| crystal | system | theory | r(Sc–N) of the scissile bond [angstrom] | Mayer bond index of the Sc-N bond that the reaction cleaves | r(H–Si) of the scissile bond [angstrom] | Mayer bond index of the H-Si bond that the reaction cleaves | Sc–Si distance (bond formed in the reaction) [angstrom] | Sc-Si Mayer bond order (bond formed by the reaction) |
|---|---|---|---|---|---|---|---|---|
| reactant complex of the gas-phase silylation Sc(N(CH3)2)3 + SiH4 → Sc(N(CH3)2)2(SiH3) + HN(CH3)2 | 2S+1 = 1 | ωB97X-D3(BJ) | 2.04 | 0.72 | 1.48 | 0.95 | 2.98 | 0.21 |